Calculated properties

At the r2SCAN+rVV10 with HSE06 band edges level, magnesium iodide/PtSSe bilayer shows a ΔE_c (MgI2 relative to PtSSe) of 1.36 eV.
According to HSE06 with r2SCAN's spin-orbit shift, antimonene/gallium selenide bilayer has a computed band gap E_g of GaSe of 2.98 eV and a computed band gap E_g of antimonene of 1.47 eV.
At the r2SCAN+rVV10 level, 3C-Ag (111)/monoclinic indium germanate (010) (remark: this method failed a lab check: work of separation) shows a separation work of 1.24 J/m^2.
At the r2SCAN+rVV10 level, B3 beryllium telluride (110)/hexagonal tungsten diselenide (0001) shows a separation work of 0.219 J/m^2, a d_min (film–substrate) of 3.69 Å and an interface dipole of -0.0818 eV.
According to r2SCAN+rVV10, B1 lanthanum bismuthide (100)/orthorhombic nickel monosilicide (001) has a separation work of 1.52 J/m^2, a d_min (film–substrate) of 2.63 Å and a ΔΦ (LaBi relative to NiSi) of -0.775 eV.
At the r²SCAN level, the interface between OsTi and amorphous alumina (remark: a learned potential made the glass; this method failed a lab check: effective work function on HfO₂) shows an effective work function (EWF) of 3.88 eV.
According to HSE06+SOC, the InxGa1−xAs (x = 0.125)–In0.125Al0.4375Ga0.4375P heterointerface, strained to GaAs (001) has a ΔE_c (In0.125Al0.4375Ga0.4375P relative to In0.125Ga0.875As) of 0.156 eV, a ΔE_v (In0.125Ga0.875As relative to In0.125Al0.4375Ga0.4375P) of 0.644 eV, a computed band gap E_g of In0.125Ga0.875As of 1.09 eV and a computed band gap E_g of In0.125Al0.4375Ga0.4375P of 1.89 eV.
At the r2SCAN+rVV10 level, tetragonal Ir3Si (001)/monoclinic yttrium tantalate (001) shows a d_min (film–substrate) of 2.06 Å and an interface dipole of 0.170 eV.
According to r2SCAN+rVV10, stannite-type Cu2CdGeTe4 (001)/tetragonal BaZrN2 (001) has a separation work of 1.11 J/m^2, a d_min (film–substrate) of 1.89 Å and an interface dipole of 2.11 eV.
At the r2SCAN+rVV10 with HSE06 band edges level, the bct indium (110)/trigonal cadmium metaarsenate (10-12) contact (remark: this method failed a lab check: a barrier's change between two metals on one substrate) shows a Φ_Bn of 0.506 eV and a Φ_Bp of 3.72 eV.
According to derived from HSE06 and from an estimate of the branch point (r2SCAN+rVV10), MgZn2S3 in Cmc2_1, No. 36 has an E_BP − E_CBM (shifted) of -1.731 eV.
According to r2SCAN+rVV10 with HSE06 band edges, orthorhombic zinc germanium nitride (010)/orthorhombic germanium selenide (001) has a ΔE_v (ZnGeN2 relative to GeSe) of -1.56 eV and a ΔE_c (ZnGeN2 relative to GeSe) of 0.374 eV.
According to r2SCAN+rVV10, tetragonal diplatinum silicide (112)/cubic boron phosphide (110) (remark: this method failed a lab check: work of separation) has a separation work of 2.20 J/m^2.
According to r2SCAN+rVV10 with HSE06 band edges, the fcc copper (111)/orthorhombic YCuS2 (001) contact (remark: this method failed a lab check: a barrier's change between two metals on one substrate) has a Φ_Bn of 0.538 eV and a Φ_Bp of 2.11 eV.
According to r2SCAN+rVV10 with HSE06 band edges, stannite-type silver zinc tin sulfide (110)/wurtzite-stannite Cu2CdSiS4 (010) has a ΔE_v (Ag2ZnSnS4 relative to Cu2CdSiS4) of -0.328 eV and a ΔE_c (Ag2ZnSnS4 relative to Cu2CdSiS4) of -1.36 eV.
At the r2SCAN+rVV10 level, Im-3m Na(111) on P63/mmc CuS(0001) shows a separation work of 2.34 J/m^2, a d_min (film–substrate) of 2.62 Å and a ΔΦ (Na relative to CuS) of -1.12 eV.
At the r2SCAN+rVV10 level, Ag(001) on WO3(010) (monoclinic tungsten trioxide structure) shows an interface spacing of 1.73 Å.
According to r2SCAN+rVV10 with HSE06 band edges, a nickel (001) coating on spinel-type zinc aluminate (001) has a Φ_Bn of 2.67 eV.
According to r2SCAN+rVV10, a cobalt (0001) coating on rhombohedral trifluoride-type aluminum fluoride (11−20) (remark: this method failed a lab check: a work of adhesion's change between two substrates) has an ideal work of separation (W_sep) of 0.290 J/m^2, a work of adhesion (capped at twice the metal surface energy) of 0.286 J/m^2 and a contact angle (CA) of 153 degrees.
According to r2SCAN+rVV10, Fm-3m LaS(100) on Fm-3m NdS(100) has a separation work of 1.63 J/m^2, a d_min (film–substrate) of 2.90 Å and a ΔΦ (LaS relative to NdS) of -0.357 eV.
According to r2SCAN+rVV10, face-centered cubic palladium (100)/orthorhombic potassium triselenide (010) (remark: this method failed a lab check: work of separation) has a separation work of 2.19 J/m^2.
According to r2SCAN+rVV10 with HSE06 band edges, rhombohedral Bi2Te2Se (0001)/hexagonal cadmium selenide (0001)A has a ΔE_v (Bi2Te2Se relative to CdSe) of 0.771 eV and a ΔE_c (Bi2Te2Se relative to CdSe) of -0.390 eV.
According to r2SCAN+rVV10, Cr(110) on LiF(001) (rock salt structure) (remark: this method failed a lab check: a work of adhesion's change between two substrates) has an ideal work of separation (W_sep) of 0.340 J/m^2, a work of adhesion (capped at twice the metal surface energy) of 0.344 J/m^2 and a contact angle (CA) of 153 degrees.
At the r2SCAN+rVV10 with HSE06 band edges level, the body-centered cubic tantalum (110)/rhombohedral KNdS2 (10-14) contact (remark: this method failed a lab check: a barrier's change between two metals on one substrate; 4f levels left out) shows a Φ_Bn of 0.408 eV and a Φ_Bp of 2.66 eV.